Ag (space group Fm-3m), substitutional In-Mn pair (both on Ag sites), 108-site supercell by r2SCAN meta-GGA => distance between the indium and manganese atoms in the most energetically favorable arrangement found 5.05 Å